Computed values

r2SCAN predicts that RhIr3O8 (P2/m) has a density of states N(E) averaged over approximately E_F ± 0.4 eV of 0.493 states/eV per atom.
LAK gives Mo6C5 (C2/m) a density of states N(E) averaged over approximately E_F ± 0.4 eV of 0.583 states/eV per atom.
LDA gives HfTi3Si4 (P21/m) a density of states N(E) averaged over approximately E_F ± 0.4 eV of 0.397 states/eV per atom.
rev-vdW-DF2 predicts that WRe3STe7 (Pm) has a density of states N(E) averaged over approximately E_F ± 0.4 eV of 0.435 states/eV per atom.
PBEsol predicts that ScBa2Cu3O7 (Pmmm) (remark: doubtful) has a density of states N(E) averaged over approximately E_F ± 0.4 eV of 0.294 states/eV per atom.
PBE+D3(BJ) gives WHfS4 (P-3m1) a density of states N(E) averaged over approximately E_F ± 0.4 eV of 0.128 states/eV per atom.
PBE+D3(BJ) gives ordered HfSe1.25Te0.75 (Cm) (Cm configuration, 54% heteroatomic pairs) a density of states N(E) averaged over approximately E_F ± 0.4 eV of 0.190 states/eV per atom and a total energy with respect to the Cm configuration with 33% unlike-atom pairs of 1.104 meV/atom.
LDA predicts that TiV2NbO8 (Immm) has a density of states N(E) averaged over approximately E_F ± 0.4 eV of 0.502 states/eV per atom, a DOS spin polarization near E_F of 75.65 % and a highest spin moment of any atom of 1.208 μB.
PBE predicts that ZrSi5C3Ge3 (Pm) has a density of states N(E) averaged over approximately E_F ± 0.4 eV of 0.305 states/eV per atom.
PBE gives HfZrNb2O8 (Pm) (remark: doubtful) a density of states N(E) averaged over approximately E_F ± 0.4 eV of 0.447 states/eV per atom.
PBE gives AgPd6AuSn4 (C2/m) (+2% (001) biaxial strain, out-of-plane dimension fixed) a density of states N(E) averaged over approximately E_F ± 0.4 eV of 0.354 states/eV per atom.
optB88-vdW predicts that CoAuAs2S2 (P21) (+1.5% biaxial strain in the (010) plane) has a density of states N(E) averaged over approximately E_F ± 0.4 eV of 0.534 states/eV per atom.
r2SCAN predicts that Co3Pt2Si10 (C2/m) has a density of states N(E) averaged over approximately E_F ± 0.4 eV of 0.212 states/eV per atom.
PBE+U gives ZnCuRh4O8 (F-43m) (-3.6% equibiaxial strain in (111)) a density of states N(E) averaged over approximately E_F ± 0.4 eV of 0.384 states/eV per atom, an E_strain of 21.78 meV/atom and a mean biaxial stress (tension positive) of -7.824 GPa.
LDA predicts that ZrTa2IrCo8 (Cm) has a density of states N(E) averaged over approximately E_F ± 0.4 eV of 1.200 states/eV per atom.
r2SCAN+rVV10 predicts that cubic CuTi2S4 (remark: doubtful) has a density of states N(E) averaged over approximately E_F ± 0.4 eV of 0.457 states/eV per atom.